Calculated properties

HfTiNiW3 in R3m was studied in LDA (remark: doubtful: it includes the strain energy of another functional's geometry), where its energy of mixing from HfTiNi4 and HfTiW4 in the F-43m structure equals 110.5 meV/atom.